Computed values

- Se1 Sn2 Te1 (space group P4/mmm): HSE03 (remark: doubtful: it includes the strain energy of another functional's geometry) energy of mixing ΔE_mix (reference states: SnTe and SnSe, both in space group Fm3̄m) 20.12 meV/atom
- Sn4TeSe3 (space group Pm-3m): PBE (remark: doubtful: the cell and its end members may not have kept one structure) energy of mixing ΔE_mix (reference states: SnTe and SnSe, both in space group Fm3̄m) 23.69 meV/atom